We ran DFT-r2SCAN on an In atom (with a share of the trapped electrons; neighbours O at 2.19, 2.19, 2.20 and 2.23 Å; nearest metal In at 2.77 Å; 4.04 Å from the defect) at interstitial H (charge -1; as a hydroxyl; nearest metals Ga at 2.4 Å, In at 2.7 Å, In at 2.8 Å, Ga at 2.8 Å and In at 3.0 Å) in amorphous In-Ga-O with In:Ga = 2:1 (remark: such values missed their lab check, which had only other elements; a learned potential made the glass; it may ionize in a larger cell; metals trap two of the electrons, and in HSE06 such forms are almost never as stable as charge +1) and found that its quadrupole coupling C_Q of ¹¹⁵In is 188 MHz and its field-gradient asymmetry η is 0.63. We ran rev-vdW-DF2 on the band of the antisymmetric Ir-O stretch of O bonded to three Ir (2 modes per cell) at the reacting site after the step OH* → O* + H* (earlier: OH is adsorbed alone) on bare Ir(111) (1.0 nm² cell) (remark: the product may have lower forms) and found that its mean length of the stretching bonds is 2.057 Å. When one NH3 molecule in amorphous phase of TiSi2O6 (lowest-energy interstitial site of one cell, centre 2.16 Å from the nearest pristine host atom, shortest contact with the host N···Ti 2.27 Å) is calculated with r2SCAN+rVV10 (remark: not checked against measurements; a learned potential made the glass; bonds of the glass change), the solution energy (from the free gas, negative if bound) is -1.08 eV and the zero-point correction to the solution energy is 0.12 eV. When a loss peak (mostly the N-H stretch of weakly hydrogen-bonded NH bonded to three Ga) in the infrared difference spectrum (after less before, reacting groups only, field normal to the surface, 20 cm-1 line width) of the step N-H* + SiMe3(NMe2) → N-SiMe3* + HNMe2 on GaN(10-10) slab with a single H adsorbed on every top-layer N and a single NH2 on every top-layer Ga (simulation cell of 1.0 nm²) is calculated with r2SCAN+rVV10 (remark: the product may have lower forms), the harmonic wavenumber is 3329 cm-1. We ran DFT-r2SCAN on Fe_Ti at the unstable stacking fault along the 1/3[-12-10] slip path on (10-10) in Ti (P63/mmc, No. 194) (remark: this method probably overstates the magnetism) and found that its magnetic moment of Fe (on the site nearest the fault plane) is 2.63 μB and its magnetic moment of Fe (far from the fault) is 2.90 μB. When CH3Cl(ads) on Rh(100) is calculated with detailed balance with unit sticking on optB88-vdW//rev-vdW-DF2 (remark: the same calculation in rev-vdW-DF2 missed its lab check on binding energies), the log10 of the desorption rate constant in s⁻¹ (200 °C) is 8.3, the log10 of the desorption rate constant in s⁻¹ (300 °C) is 9.4 and the log10 of the desorption rate constant in s⁻¹ (400 °C) is 10.1. We ran r2SCAN+rVV10 on the reaction Ge-O-H* + SiH3(NiPr2) → Ge-O-SiH3* + HNiPr2 (next cycle's ligand exchange; following O-H* + GeCl4 → O-GeCl3* + HCl and then O-GeCl3* + H2O → O-GeCl2(OH)* + HCl and then O-GeCl2(OH)* + H2O → O-GeCl(OH)2* + HCl and then O-GeCl(OH)2* + H2O → O-Ge(OH)3* + HCl; the grafted Ge is bonded to one O of the surface) on (101)-oriented alpha-cristobalite SiO2 with a silanol number of 4.9 OH/nm2 (all single silanols) (simulation cell of area 1.63 nm²) and found that its length of the new Si-O bond in the product is 1.65 Å and its length of the new H-O bond in the product is 0.97 Å. When an In atom (bonded to 5 O at 2.06 to 2.16 Å) in amorphous In-Ga-O with In:Ga = 1:2 (no defects, quench #8) is calculated with LAK on r2SCAN geometries (remark: such values missed their lab check, which had only other elements; a learned potential made the glass), the quadrupole coupling C_Q of ¹¹⁵In is 133 MHz. When S in an interstitial position in wurtzite ZnO (minimum-energy geometry along the jump path) is calculated with DFT-r2SCAN (remark: a rival form or path lies close; not checked against measurements), the lowest principal value of the elastic dipole (positive if it expands the crystal) (charge +2, Fermi level at the valence band top) is 22.7 eV, the middle principal value of the elastic dipole (positive if it expands the crystal) (charge +2, Fermi level at the valence band top) is 26.4 eV and the highest principal value of the elastic dipole (positive if it expands the crystal) (charge +2, Fermi level at the valence band top) is 30.9 eV. When Ga2O3 (R-3c, No. 167) (corundum phase, relaxed shear deformation on the (0001) plane in the [-1100] direction) is calculated with DFT-r2SCAN (remark: past the first instability in r2SCAN), the strain energy (at 17.5% shear strain) is 73.5 meV/atom, the strain energy (at 21% shear strain) is 101.3 meV/atom, the strain energy (at 22.8% shear strain) is 115.5 meV/atom and the strain energy (at 24.5% shear strain) is 129.6 meV/atom. We ran harmonic transition-state theory on optB88-vdW//rev-vdW-DF2 on the surface step Zr(C2H4)I3* → ZrI3* + C2H4* on Al-terminated ZrAl3(110) with the D0₂₃ structure (remark: the same calculation in rev-vdW-DF2 missed its lab check on barriers; no saddle was found on the path) and found that its log10 of the forward rate constant in s⁻¹ (200 °C) is 8.0, its log10 of the forward rate constant in s⁻¹ (300 °C) is 9.1, its log10 of the forward rate constant in s⁻¹ (400 °C) is 9.8 and its log10 of the backward rate constant in s⁻¹ (300 °C, per site at unit coverages) is 11.1. When the reaction HfCpN* → Hf(Cp)* + N* on Hf/N-terminated HfN(100) is calculated with RPBE//rev-vdW-DF2 (remark: this method puts whole depositions too far uphill), the reaction energy (each species adsorbed separately) is 2.14 eV. When the etch step (*NH)2(*O)Si(OH) + HCl(g) → (*NH)2SiCl(OH) + *OH (HCl breaking the Si-O back bond) on NH2/OH/NH-terminated a-Si2N2O (1.7, 3.4 and 3.4 groups/nm², respectively) (attack on the 1.66 Å bond of the Si with pre-reaction bonds to O (1.62, 1.66 Å) and N (1.70, 1.73 Å), in a cell of 1.18 nm²) is calculated with rev-vdW-DF2//r2SCAN+rVV10 (remark: r2SCAN+rVV10 missed its lab check on barriers; a higher saddle may lie on the way; its edge-sharing tetrahedra may be unusually reactive; one patch of a glass that a learned potential made; one site of one small amorphous model; the saddle covers only a later part of the step; the surface is metastable, as it has a lower form), the transition-state energy (relative to the separated reactants) is 0.91 eV. When rutile TiO2 with 1 Nd for Ti and 1 interstitial H in 16 formula units (lowest arrangement found, stress-free, space group P1, the ideal rutile cell's axes a ≤ b) is calculated with r2SCAN+rVV10 (remark: this method missed its lab check; the rutile cell is partly reconstructed; the rutile cell can't hold a distortion that may lower it; the cell is polar, so this may be a frozen ferroelectric's response; undoped rutile TiO2 comes out much too soft), the soft-mode frequency along a is 113 cm-1, the soft-mode frequency along b is 54 cm-1, the soft-mode frequency along c is 72 cm-1, the soft-mode share of the ionic permittivity along a is 0.12, the soft-mode share of the ionic permittivity along b is 0.18 and the soft-mode share of the ionic permittivity along c is 0.15. When the reaction O-H* + Zr(NMe2)4 → O-Zr(NMe2)3* + HNMe2 (first ligand exchange) on Si(100)-2×1 surface with one OH and one H per dimer and all OH groups aligned on one side of the row (simulation cell of area 1.18 nm²) is calculated with HSE06-D3(BJ)//r2SCAN+rVV10 (remark: not checked against measurements; other bonds change too), the reaction energy (from the separated reactants to the separated products) is -1.75 eV, the reaction energy (from the separated reactants to the adsorbed products, before desorption) is -2.92 eV and the desorption energy of the gaseous product is 1.17 eV. When the gas-phase reaction Hf(N(CH3)2)3Cp + SiH3NHSiH3 → Hf(N(SiH3)2)(N(CH3)2)2Cp + HN(CH3)2 (second reactant: a molecular model of an imide bridge; surface modeled: silicon nitride) is calculated with ωB97M-V//ωB97X-D3(BJ) (remark: not checked against measurements), the Gibbs energy of reaction at 200 °C and 1 bar is -27.7 kJ/mol, the Gibbs energy of reaction at 300 °C and 1 bar is -25.9 kJ/mol and the Gibbs energy of reaction at 400 °C and 1 bar is -24.2 kJ/mol. We ran r2SCAN on PBEsol geometries on Ag on Ta's site at the 1/2⟨111⟩ edge dislocation in Ta (Im-3m) (Burgers vector 1/2⟨111⟩, line along ⟨112⟩, glide plane (110), one defect per 8.0 Å of line) (remark: this method missed its lab check) and found that its binding energy to the dislocation (positive if they attract) is 0.18 eV. We ran DFT-r2SCAN on a Sc atom occupying a Ti lattice site in TiB2 (P6/mmm, No. 191) and found that its Bader charge of Sc is 1.52 e, its magnetic moment of Sc is 0 μB, its relaxation volume is 3.7 Å³, its shortest Sc-B distance is 2.40 Å and its shortest Sc-Ti distance is 3.03 Å. When an SnS-type monolayer of SnSiSe2 (Si and Se above, Sn and Se below) (relaxed from a polar start) is calculated with DFT-r2SCAN (remark: not checked against measurements; another form is lower than the polar one), the calculated band gap is 1.19 eV. When an In atom (bonded to 5 O; to 6 O without the defect; 2.72 Å from the defect) at an O vacancy holding two H (charge +2; as one H on metal and a hydroxyl; the missing O was bonded to 1 In, 1 Ga and 1 Zn; nearest metals Ga at 2.1 Å, Zn at 2.2 Å, In at 2.7 Å, Ga at 2.8 Å and Zn at 3.1 Å) in amorphous oxide with a metal composition of In:Ga:Zn = 1:4:1 is calculated with DFT-r2SCAN (remark: not checked against measurements; a learned potential made the glass; without the cell's charged background, about 0.2 eV higher per unit of positive charge; with the core hole its sign may differ), the initial-state In 1s binding-energy shift (relative to its element's mean in the defect-free film) is 0.60 eV and the initial-state In 1s binding-energy shift (relative to the same atom without the defect) is 0.32 eV. When substitutional F on the O site in amorphous In-Zn-O (In:Zn = 5:1) is calculated with DFT-HSE06 (remark: a learned potential made the glass; not checked against measurements; a lower hop is often missed; one hop doesn't show how mobile it is; the sites that gave a value needn't be typical), the standard deviation over sites of the lowest single-hop barrier (charge +1, F moves to another place) is 0.52 eV. When an In atom (with a share of the trapped electrons; neighbours O at 2.10, 2.13, 2.18 and 2.47 Å; H at 2.29 Å; nearest metal In at 3.18 Å; 1.85 Å from the defect) at an O vacancy holding one H (charge -1; as H on metal; the missing O was bonded to 4 In; nearest metals In at 1.9 Å, In at 1.9 Å, In at 2.2 Å, In at 2.7 Å and In at 3.9 Å) in amorphous oxide with a metal composition of In:Ga:Zn = 4:1:1 is calculated with HSE06 on r2SCAN geometries (remark: such values missed their lab check, which had only other elements; a learned potential made the glass; it may ionize in a larger cell; metals trap two of the electrons, and in HSE06 such forms are almost never as stable as charge +1), the quadrupole coupling C_Q of ¹¹⁵In is 273 MHz and the field-gradient asymmetry η is 0.05. We ran r2SCAN+rVV10 on a GaInSe2Te monolayer of the α-In2Se3 structure type, stacked Se-Ga-Te-In-Se upward from the bottom (AbCaB structure with sixfold metals and centred central anion on the polar form's lattice, measured from the polar form whose fourfold metal lies below) (remark: not checked against measurements; rough, as the gap is nearly or fully closed; the gap closes away from the polar form, so it's sensitive to the k-mesh) and found that its energy relative to the polar form is 282.20 meV per 5-atom cell. When (Ca, Zr) co-doped layered hexagonal AlN with 8.33% Ca and 8.33% Zr on the cation sites, layers held flat (lattice-matched in plane to wurtzite (0001), biaxially strained by +3%, one SQS supercell (Al40Ca4Zr4N48)) is calculated with DFT-PBEsol (remark: not checked against measurements), the lattice constant a is 3.310 Å and the lattice constant c is 4.395 Å.